{"compound": "AuPdSn₂", "space_group": "No. 164", "method": "r²SCAN+SOC", "density of states within about 0.2 eV of the Fermi level [states/eV per atom]": 0.359, "mean Fermi velocity [10⁵ m/s]": 9.577}
{"compound": "Cd₂PI", "space_group": "No. 160", "system": "(112̄0)-oriented surface, 4.3 Å thick layer", "method": "r2SCAN meta-GGA", "electron affinity [eV]": 3.23}
{"compound": "Hf2ZrTi3N6", "space_group": "P2/m", "system": "S substituting for N (next to 1 Hf, 4 Ti and 1 Zr), 16.7% S", "method": "DFT (PBE)", "density of states within about 0.4 eV of the Fermi level [states/eV per atom]": 0.467}
{"compound": "W₃MoGeSi₇", "space_group": "No. 25", "system": "neutral germanium on the tungsten site (GeW) (next to 1 Ge and 9 Si), simulation box of 24 atoms", "method": "DFT (PBE)", "density of states within about 0.4 eV of the Fermi level [states/eV per atom]": 0.279}